Simulation summary

monolayer PtSSe on monolayer SnS2, Se-Pt-S from the bottom, in AbC AbC stacking (stacking order: bottom → top, anions: uppercase, in-plane lattices: strained to match) was studied in rev-vdW-DF2 (remark: not checked against measurements), where its valence band edge E_v relative to the vacuum above the top surface equals -6.537 eV and its CBM energy referenced to the top-surface vacuum level equals -6.147 eV.